Calculated properties

r²SCAN run on scandium aluminum niobium nitride ScAlNb₂N₄ (P3̄m1) finished: calculated band gap E_g = 0.55 eV
r2SCAN+U run on magnesium nickel iron oxide Mg₆Ni₃Fe₂O₁₂ (C2) finished: density ρ = 4.71 g cm⁻³, ΔE vs. competing phases = 42 meV/atom
r²SCAN run on GeMnO₄ (I4₁md) finished: formation energy = -1.91 eV/atom
r²SCAN run on manganese beryllium carbide Mn₂BeC (R3̄m) finished: site magnetic moment (max.) = 2.36 μ_B, saturation magnetization = 1.37 T, absolute value of the spin polarization at E_F = 51 %, energy gain of the FM state over the most stable alternative spin configuration = 52.3 meV per magnetic atom
r2SCAN+rVV10 run on PdHg₄ intermetallic (Im3̄m) finished: density ρ = 12.49 g cm⁻³, cohesive energy (E_coh) = 1.60 eV/atom, density of states at the Fermi level = 0.235 per eV per atom
AFQMC on cohesion (with the RPA's size correction) run on Cs2SrTe2 (Ibam) finished: AFQMC atomization energy per atom = 3.03 eV/atom, relative correlation contribution to the cohesive energy = 31 %
r2SCAN+rVV10 run on yttrium scandium hafnium selenide YScHfSe₅ (Fddd) finished: formation energy = -1.86 eV/atom
r2SCAN+U run on beryllium nickel aluminum oxide Be₄Ni₃Al₅O₁₆ (P1) finished: density ρ = 4.29 g cm⁻³, ΔE vs. competing phases = 39 meV/atom
r²SCAN run on silver aluminum titanium oxide AgAlTi₂O₆ (C2/m) finished: calculated band gap E_g = 2.25 eV
r²SCAN run on Ni2Si3P (Pn-3m) finished: density ρ = 4.86 g cm⁻³, ΔE vs. competing phases = 152 meV/atom, cohesive energy (E_coh) = 4.68 eV/atom, density of states at the Fermi level = 0.34 per eV per atom
r2SCAN+rVV10 run on Au₂CmBr₅ (I4/m) finished: formation energy = -0.98 eV/atom
r2SCAN+rVV10 run on bismuth ruthenium fluoride BiRuF₇ (P1̄) finished: calculated band gap E_g = 0.66 eV